DFT results

Task: estimate the r2SCAN on HSE06 geometries result for the vacancy–nitrogen complex (Va_Ga–N_O) in beta-gallia (charge: +3 e, spin: 1/2, sites: Ga (CN 4, avg. Ga–O 1.84 Å) and O (CN 3, avg. O–Ga 1.91 Å), point group: ~Cs).
Answer: spin population summed over all Ga atoms 0.03 electrons, spin population summed over all N atoms 0.47 electrons and spin population summed over all O atoms 0.51 electrons

Q: What does DD-PBE0 on HSE06 geometries give for interstitial Ni in wurtzite GaN [P63mc] (charge +1, spin 1/2, about Cs symmetry)?
A: The spin population summed over all Ga atoms is 0.01 electrons, the spin population summed over all N atoms is 0.16 electrons and the spin population summed over all Ni atoms is 0.84 electrons.

Q: What does DD-PBE0 on HSE06 geometries give for selenium at the oxygen position in IGZO [P2/m, no. 10] (ordered rows of Ga and Zn, defect charge +3, electron spin 1/2, site: O (neighbours 1 Ga + 3 In, avg. 2.15 Å), symmetry ≈ C1) (remark: this charge is never the stable one)?
A: The spin population summed over all Ga atoms is 0.02 electrons, the spin population summed over all In atoms is 0.04 electrons, the spin population summed over all O atoms is 0.48 electrons, the spin population summed over all Se atoms is 0.46 electrons and the spin population summed over all Zn atoms is 0.00 electrons.